{"formula": "the gas-phase dissociation OsF⁺ → Os⁺ + F", "xc": "ωB97M-V//ωB97X-D3(BJ)", "remark": "not checked against measurements; includes a large, rough spin-orbit shift", "dissociation energy at 0 K [eV]": 3.99}
{"formula": "the gas-phase dissociation Rh(acac)(C4H6)⁻ → Rh(acac)⁻ + 1,3-C4H6", "case": "acac: acetylacetonato, ligand: butadiene", "xc": "ωB97M-V//ωB97X-D3(BJ)", "remark": "not checked against measurements; a ground state's spin is unsure; spin-contaminated", "dissociation energy at 0 K [eV]": 2.62}
{"formula": "the gas-phase dissociation TiF4(NHMe2)⁺ (in loosely held pieces) → TiF4 + HNMe2⁺", "xc": "ωB97M-V//ωB97X-D3(BJ)", "remark": "not checked against measurements", "dissociation energy at 0 K [eV]": 0.33}
{"formula": "gas-phase dissociation BH2(OiPr)⁺ → BH(OiPr)⁺ + H", "xc": "ωB97M-V//ωB97X-D3(BJ)", "remark": "not checked against measurements", "dissociation energy at 0 K [eV]": 0.36}
{"formula": "loss of NCO⁺ from gaseous BCl2(NCO)⁺ to leave neutral BCl2", "xc": "ωB97M-V//ωB97X-D3(BJ)", "remark": "not checked against measurements", "dissociation energy at 0 K [eV]": 6.21}
{"formula": "the gas-phase dissociation SiBr(OMe)2⁻ → SiBr(OMe)⁻ + OCH3", "xc": "ωB97M-V//ωB97X-D3(BJ)", "remark": "not checked against measurements", "dissociation energy at 0 K [eV]": 4.51}
{"formula": "unimolecular decomposition of the free IF5 cation to F + IF4⁺", "xc": "ωB97M-V//ωB97X-D3(BJ)", "remark": "not checked against measurements", "dissociation energy at 0 K [eV]": 0.82}
{"formula": "gas-phase dissociation TiF4(NCMe)⁺ (rearranged) → TiF4 + MeCN⁺", "case": "NCMe: acetonitrile", "xc": "ωB97M-V//ωB97X-D3(BJ)", "remark": "not checked against measurements", "dissociation energy at 0 K [eV]": 1.42}
{"formula": "the gas-phase dissociation ReOCl⁺ → ReO + Cl⁺", "xc": "ωB97M-V//ωB97X-D3(BJ)", "remark": "not checked against measurements; a ground state's spin is unsure; lacks the spin-orbit correction", "dissociation energy at 0 K [eV]": 8.75}
{"formula": "loss of O⁺ from gas-phase PbOF2⁺ leaving neutral PbF2", "xc": "ωB97M-V//ωB97X-D3(BJ)", "remark": "not checked against measurements", "dissociation energy at 0 K [eV]": 3.36}
{"formula": "loss of F⁺ from gas-phase WF3(OH)⁺ leaving neutral WF2(OH)", "xc": "ωB97M-V//ωB97X-D3(BJ)", "remark": "not checked against measurements; a ground state's spin is unsure", "dissociation energy at 0 K [eV]": 14.64}
{"formula": "anion dissociation (SbF2⁻ → SbF + F⁻, gas phase)", "xc": "ωB97M-V//ωB97X-D3(BJ)", "remark": "not checked against measurements", "dissociation energy at 0 K [eV]": 2.58}